Computed values

When an O atom (bonded to 2 In and 2 Zn; 2.58 Å from the defect) at an O vacancy with one H 2.3 Å away (charge -1; as H on metal; the missing O was bonded to 1 Ga and 3 Zn; the metals nearest to the vacant site are Ga at 1.5 Å, Zn at 1.7 Å, Zn at 1.7 Å, Zn at 2.6 Å and In at 3.4 Å) in amorphous In-Ga-Zn-O (In:Ga:Zn = 1:3:6) is calculated with DFT (r2SCAN) (remark: not checked against measurements; a learned potential made the glass; metals trap two of the electrons, and in HSE06 such forms are almost never as stable as charge +1; without the cell's charged background, about 0.2 eV higher per unit of positive charge; with the core hole its sign may differ), the ΔEB(O 1s, initial state) with respect to the pristine-film O average is -0.22 eV and the O 1s binding energy shift in the initial-state approximation, relative to the same atom without the defect is -0.14 eV.
We ran RPBE//rev-vdW-DF2 on CH₂C(CH)N(ads) → CH₂CN(ads) + CH(ads) on η2-phase CuAl(001), Al/Cu-terminated, Miller indices referred to axes b < c < a (remark: not checked against measurements; the surface itself rearranges) and found that its ΔEr (each adsorbed species calculated separately) is -0.31 eV.